Calculated properties

Crystal; Symmetry; Case; Functional; Remark; Result
tetragonal TiAl (titanium monoaluminide); P4/mmm; F_{i} diffusion, at the top of the highest barrier on the 3D diffusion pathway, 1 Al and 2 Ti neighboring F; DFT (r2SCAN); run without spin, though r2SCAN would give the crystal moments; "shortest F-Al distance 1.76 Å; shortest F-Ti distance 2.02 Å; distance of F from the nearest ideal Al site 1.37 Å; length of F's hop 1.58 Å"
tetragonal NbAl3 (niobium trialuminide); I4/mmm; bound F–vacancy pair, with the vacancy on the Al site,, minimum-energy V_Al site, local environment of F: 1 Al, 2 Nb; DFT (r2SCAN); -; "shortest F-Al distance 1.88 Å; shortest F-Nb distance 2.29 Å; distance of F from the nearest ideal Al site (a vacated one) 1.09 Å"
cubic Sc-Al compound ScAl; Pm-3m; bound F–vacancy pair, with the vacancy on the Sc site,, F coordinated by 2 Al and 3 Sc; DFT (r2SCAN); -; "shortest F-Al distance 1.99 Å; shortest F-Sc distance 2.34 Å; distance of F from the nearest ideal Al site (an occupied one) 1.69 Å; distance of F from the nearest vacated Sc site 2.4 Å"
the D022 Al3Ti(112) / 7.3 F atoms per nm² / D022 Al3Ti(112) junction; -; listed from the bottom up, close-packed rows parallel, the two leads twinned; DFT (r2SCAN); "an idealized interface; a lower structure may exist"; "shortest F-Al distance 1.77 Å; shortest F-Ti distance 2.05 Å"
tetragonal CuAl2 (copper dialuminide); I4/mcm; F interstitial, θ-phase supercell with 96 lattice sites; DFT (r2SCAN); -; "shortest F-Al distance 1.77 Å; coordination number of F 2; relaxation volume 11.6 Å³; lowest principal value of the elastic dipole tensor 4.2 eV; middle principal value of the elastic dipole tensor 6.1 eV; highest principal value of the elastic dipole tensor 14.2 eV"
cubic Al (aluminium); Fm-3m; Ti-F complex (substitutional Ti and off-center substitutional F on two Al sites), 108-site supercell, pair separation 2.12 Å, lattice-site separation 2.82 Å, 2 common host neighbors, F coordinated by 2 Al; DFT (r2SCAN); -; "shortest F-Al distance 1.91 Å; displacement of F off the lattice site 1.40 Å"
TiAlN2; I41/amd; interstitial F, most stable site, F takes a site of N and pushes that atom out, F next to 2 Al and 3 Ti and 1 N, host N displaced off the lattice sites; DFT (r2SCAN); -; "shortest F-Al distance 1.91 Å; shortest F-Ti distance 2.21 Å; shortest F-N distance 2.29 Å; distance of F from the nearest ideal N site (a vacated one) 0.40 Å"
F at an interstitial site of the Σ9(221)[1-10] STGB in NiAl with the CsCl structure; -; 1.35 solute atoms/nm²; DFT (r2SCAN); a lower structure may exist; "shortest F-Al distance 1.81 Å; Bader charge of the F solute -1.03 e; expansion normal to the boundary, relative to the clean one 0.10 Å"
Al3Sc; Pm-3m; F migration by the interstitial mechanism, at the highest saddle for diffusion in three dimensions, F next to 3 Al and 2 Sc; DFT (r2SCAN); -; "shortest F-Al distance 1.79 Å; shortest F-Sc distance 2.24 Å; distance of F from the nearest ideal Al site 1.42 Å; length of F's hop 1.62 Å"
cubic Ni3Al (trinickel aluminide); Pm-3m; F interstitial, most favorable position, F surrounded by 1 Al and 3 Ni atoms; DFT (r2SCAN); run without spin, though r2SCAN would give the crystal moments; "shortest F-Al distance 1.75 Å; shortest F-Ni distance 1.89 Å; distance of F from the nearest ideal Al site 1.44 Å"
F interstitial at the Σ3 (112)[1-10] symmetric tilt grain boundary of CsCl-type RuAl; -; 1.15 solute atoms/nm²; DFT (r2SCAN); -; "shortest F-Al distance 1.77 Å; Bader charge of the F solute -0.99 e; expansion normal to the boundary, relative to the clean one 0.07 Å"